First-principles data

LaAg3Zn2 [P6/mmm] / BEEF-vdW / mean atomic volume: 21.2 Å³/atom
NaBiOTe [P4/nmm] / HISS+SOC / mean atomic volume: 22.2 Å³/atom
Rb2KTcO4 [I-4], at 5 GPa / optB88-vdW / mean atomic volume: 17.7 Å³/atom
YNi₄Ge [Cmmm] / DFT-PBEsol / mean atomic volume: 13.5 Å³/atom